Simulation summary

When In2S3 (space group R-3c) (+0.75% uniaxial strain along [0001]) is calculated with HSE06, the electron effective mass is 0.11 electron masses. We ran r²SCAN on MgCdZn<sub>4</sub>Se<sub>6</sub> (space group P3m1, #156) (under uniaxial strain of -1.5% in the [1-100] direction) and found that its electron effective mass is 0.13 electron masses.